* L12 Pt3Co: vdW-DF computed bandgap 0.0 eV